RPBE on rescaled r2SCAN geometries predicts that a substrate-free layer, 0.59 nm thick, parallel to the (001) plane of TaAs (tantalum arsenide) (#109) (4 atomic planes, different top and bottom terminations (top: Ta), ordered array of 8.4 N adatoms per nm² on the upper surface, at 300 K, current flow in the better-conducting in-plane ⟨100⟩ direction) (remark: not checked against measurements) has a width-normalized ballistic conductance of 6.33 G₀/nm, a ballistic conductance normalised to cross-sectional area of 0.829 ×10¹⁵ S/m², a ballistic G/A as a fraction of the bulk value of 20.5, a σ/σ_bulk (same constant τ) of 14.9 and a G_bal/G_bal,clean along the same crystal direction of 1.89. ωB97X-D3(BJ) gives the gas-phase protonolysis NiCl2 + HN(CH3)2 → Ni(N(CH3)2)Cl + HCl a change in entropy from reactants to products at 298 K and 1 bar of -2.8 J/(mol K) and a ΔZPE of reaction of -14.8 kJ/mol. DFT-r2SCAN predicts that a defect pair of Nb replacing Sn and N replacing O (Nb_Sn–N_O) in tetragonal rutile SnO2 (charge 0, Cs symmetry, local vibrational mode: the only one, mainly a stretch of Nb-N) has a mode kinetic energy fraction on the defect N of 0.78, a squared amplitude of the normalized mass-weighted eigenvector on a Nb atom 1.86 Å from the defect N of 0.04 and an angle of the mode eigenvector to the crystallographic c axis at the defect's nitrogen atom of 56 degrees. r2SCAN+rVV10 gives a vacuum-separated ZrO2 (001) slab containing 6 cation planes and constructed from the antipolar orthorhombic structure (space group Pbca) ((hkl) on the 10.1 × 5.3 × 5.1 Å cell, no adsorbates, 1 Ti replacing Zr per 53 Å² in-plane cell, dopants in the mid-film layers) (remark: not checked against measurements) a mean Ti ECoN of 6.3, an average bond length d_avg at the Ti site of 2.042 Å, an average Bader charge of Ti of 2.35 e and an average bond vector change in regions remote from the dopants of 0.01 Å. r2SCAN+rVV10//rev-vdW-DF2 gives Al(CH3)2Cl on the Al-terminated (110) surface of Al3Ta precovered with 17.9 Ta/nm² (cell cross-section 1.4 nm^2) (remark: the same calculation in rev-vdW-DF2 missed its lab check on clean surfaces; a bond is so stretched that an adsorbate may be little more than its pieces; an adsorbed state may be short-lived; it may split as it lands) an adsorption energy (negative values indicate binding) of -4.19 eV and an adsorption energy difference from the bare surface (positive if weaker) of -2.50 eV. r2SCAN ΔSCF on HSE06 geometries gives an O atom (bonded to 1 C at 1.42 Å and 1 Si at 1.61 Å with an angle of 121°; bonded to the added C; 3.9 Å into the amorphous SiO2 from the interface) at an O dangling bond (backed by one Si) with added CH3 (charge 0; 4.8 Å into the amorphous SiO2 from the interface) in a stack of SiO2 layer on the (001) surface of silicon (remark: atoms' shifts narrowly missed their lab check; one small model of the interface) a ΔBE (O 1s, same atom, with defect minus without) of -0.17 eV. optB88-vdW//rev-vdW-DF2 gives SiBrI2* → SiBrI* + I* on the Si-terminated Mo5Si3(110) surface (remark: not checked against measurements) a reaction energy at infinite separation of the adsorbed species of -1.01 eV. PBE0-D3(BJ) on r2SCAN+rVV10 geometries gives the reaction Si-C + CH3OH → Si-OCH3 + H-C of one molecule with one Si-C bond in Si40O40N18C10H14 model of amorphous SiOCN with 11 at.% hydrogen (one 1.91 Å bond chosen for a low-energy saddle point, first shell 1 O + 3 C around the attacked Si and 4 Si around the leaving C, whose remaining bonds make angles of 106°, 107° and 122° with that bond) (remark: not checked against measurements; the glass is a bond-switching model) a relative energy ΔE of the reactant complex (free gas + empty glass = 0) of -0.57 eV. optB88-vdW//rev-vdW-DF2 predicts that the elementary step AlH(CH3)2* → Al(CH3)2* + H* on the Al/Ni-terminated NiAl(110) surface precovered by 1.2 iPr-amd nm⁻² (1.64 nm² cell, iPr-amd: N,N'-diisopropylacetamidinate) (remark: the same calculation in rev-vdW-DF2 missed its lab check on clean surfaces' barriers) has an activation energy (Ea) relative to the adsorbed reactant state of 0.09 eV, a reverse activation barrier from the separately adsorbed products of 0.22 eV and a transition-state energy referenced to the vapour-phase reactant of -1.67 eV. DFT-r2SCAN gives an O atom (bonded to 4 In; 3.27 Å from the defect) at an O vacancy (charge +2; the missing O was bonded to 3 In and 1 Zn; nearest metals In at 2.0 Å, Zn at 2.2 Å, In at 2.4 Å, In at 2.5 Å and In at 3.5 Å) in amorphous In-Zn oxide (In:Zn = 1:1) (remark: such values missed their lab check; a learned potential made the glass) a ¹⁷O quadrupole coupling C_Q (eQV_zz/h) of -2.56 MHz and an electric-field-gradient (EFG) asymmetry η of 0.46. RPBE//r2SCAN+rVV10 gives the reaction HF(g) → HF(surface, split or whole) on reconstructed α-cristobalite SiO2(101) with NH2, after adsorbing 1.2 HF per nm² (1.63 nm^2 surface supercell) (remark: not checked against measurements; the surface is metastable, as it has a lower form) an average reaction energy from zero to this coverage of -1.03 eV and an average ΔE of reaction over the coverage range from 0.6 per nm² to the present coverage of -1.02 eV. HSE06+D3(BJ)//r2SCAN+rVV10 gives a single Nb adatom on bare Ge(100), with buckled dimers (p(2×2)) (unreacted with the surface) (remark: the same calculation in r2SCAN+rVV10 missed its lab check; may include a change of the surface itself) an energy required to remove the adatom from the surface to vacuum as a free atom of 5.53 eV. DD-r2SCAN predicts that a defect pair of an O vacancy and N replacing O (V_O–N_O) in c-In2O3 (spin-polarized, total moment 0 μB at charge state +3 and 1 μB at charge state +2, not the lowest-energy structure but a metastable one at charge state +2) (remark: one charge is never the lowest (negative U); the pair isn't bound at some charges; such values missed their lab check) has a vertical absorption energy for exciting an electron from the defect at charge +2 to the conduction band of 1.29 eV. PBEsol on r2SCAN+rVV10 geometries predicts that a shorted capacitor of tetragonal (P42/nmc) HfO2 (100) between RuAl(110) electrodes (8 cation planes thick, clamped to the polar phase's lattice, pseudocubic indices, fourfold axis in the plane along the polar phase's long axis, CsCl-type RuAl strained to fit the film, abrupt single-domain model) (remark: not checked against measurements; the film's middle turned polar) has a strength of the electric field in the film perpendicular to its plane of 0.9 MV/cm. B3LYP-D4/C-PCM with no outer waters predicts that the aqueous [Cu(C5H10NO2S)(H2O)2] complex (distorted tetrahedral, singlet, ligand bound by 1 amine N and 1 thioether S; ligand, in any protonation state: L-methioninate) has a bond distance d(O–H) for the H with the most positive atomic charge of 0.970 Å, a zero-point energy correction of 534.8 kJ/mol and a Cu coordination number of 4. HSE06 on r2SCAN geometries predicts that an O atom (bonded to 3 Ga; 2.77 Å from the defect) at an O vacancy holding one H (charge +1; as H on metal; the missing O was bonded to 1 Ga and 3 Zn; nearest metals Ga at 1.8 Å, Zn at 2.3 Å, Zn at 2.4 Å, Zn at 2.5 Å and Zn at 3.6 Å) in amorphous Ga-Zn oxide (Ga:Zn = 1:2) (remark: such values missed their lab check; a learned potential made the glass) has a ¹⁷O quadrupole coupling C_Q (eQV_zz/h) of 6.10 MHz. r2SCAN on r2SCAN+rVV10 geometries predicts that a surface O atom (bonded to H and 2 Al, and to Ta of the adsorbate; donating 2 H bonds to O; 0.2 Å above the adsorbate-free surface's top heavy atom) beside intact adsorbed Ta(NtBu)(NMe2)3 on hydroxyl-terminated α-Al2O3(0001) at a bridging OH coverage of 15.3 nm⁻² (surface concentration Γ = 0.73 nm⁻²) has a Bader effective charge of oxygen in the ground state of -1.50 e and an atoms-in-molecules (AIM) charge on O with the core vacancy present and its charge counted of -0.93 e. HSE06 on r2SCAN+rVV10 geometries predicts that orthorhombic antipolar Hf0.5Zr0.5O2 (space group No. 61, Pbca) containing beryllium on 3.12% of its cation sites and charge-balancing oxygen vacancies on 1.56% of its O sites (Zr16Hf15BeO63 SQS supercell, one configuration, matched to the polar phase's (001) plane at +2% biaxial strain, own lowest-energy orientation) (remark: not checked against measurements) has a calculated bandgap (counting any defect levels) of 5.5 eV. RPBE ΔSCF on r2SCAN+rVV10 geometries gives a surface Ta atom (bonded to H and 10 Ta, and to C of the adsorbate; 0.1 Å above the adsorbate-free surface's top heavy atom; one of 3 alike) beside the adsorbed product of the step Et* → CH2=CH2* + H* (earlier: Et is adsorbed alone) on bare Ta(110) slab (surface concentration Γ = 0.81 nm⁻²) (remark: the product may have lower forms) a Ta 4f7/2 BE (vs. EF, one-point calibration to experiment) of 22.12 eV and a ΔEB(Ta 4f7/2) relative to the substrate line of 0.56 eV. rev-vdW-DF2 gives out-diffusion of N at the tetragonal WSi2(112) surface with Si termination (initial state: most stable site 2.15–4.3 Å deep, final state: most stable subsurface site down to 2.15 Å, moving atom: the most weakly adsorbed of 8 N per cell (9.7 nm⁻²), others remain adsorbed) (remark: not checked against measurements; the layer reconstructs the surface, and other reconstructions may be lower) a zero-point-exclusive overall barrier height of 0.80 eV, a ZPE-corrected barrier minus uncorrected barrier of -0.02 eV and a preexponential factor A at 300 °C of 7.6e+12 s⁻¹. rev-vdW-DF2 predicts that *HfNI3 → *HfNI2 + *I on the Hf/N-terminated HfN(100) facet (remark: this method missed its lab check; the saddle has no imaginary mode on a rigid slab) has an activation energy (Ea) relative to the adsorbed reactant state of 0.32 eV. RPBE predicts that a single In atom adsorbed on Hf(0001) (remark: the same calculation in r2SCAN+rVV10 missed its lab check on barriers; the slab's magnetism may be an artefact) has a lowest-barrier direction's hop activation energy of 0.109 eV. ωB97M-V/SMD//B3LYP-D4 predicts that the cleavage of the Si–N bond of the silicon nitride cluster model SiF3-NHSi(NH2)3 by HF in aqueous solution (3 additional explicit water molecules, 1 M etchant, associative mechanism) (remark: this method missed its lab check; another path, with a much lower barrier, may be taken instead; ωB97M-V's Si-N barriers are far below those from measured etch rates) has a gas-phase electronic component of the free-energy barrier at 25 °C of 61.2 kJ/mol, a continuum solvation term of the activation Gibbs energy ΔG‡ at 25 °C of -10.3 kJ/mol, a ΔZPE‡ at 25 °C of -9.2 kJ/mol, a thermal enthalpy term in the activation free energy at 25 °C of -6.2 kJ/mol and a −TΔ‡S (25 °C) of 14.0 kJ/mol. harmonic transition-state theory on r2SCAN+rVV10//rev-vdW-DF2 predicts that the reaction RuCl2(CO)3* + Al* → RuCl(CO)3* + AlCl* on Ru(0001) precovered with 13.2 Al per nm² (cell cross-section 1.59 nm^2) (remark: the same calculation in rev-vdW-DF2 missed its lab check on clean surfaces' barriers; an adsorbed state may be short-lived; it may split as it lands; the surface itself rearranges; the search may have missed a lower arrangement of the layer; only an estimate, as no saddle converged; may be too fast, as any rise to the separated fragments isn't counted) has a lg(kf/s⁻¹) at 200 °C, site-normalised, unit coverages of 10.0, a lg(kf/s⁻¹) at 300 °C, site-normalised, unit coverages of 10.6 and a lg(kf/s⁻¹) at 400 °C, site-normalised, unit coverages of 11.1.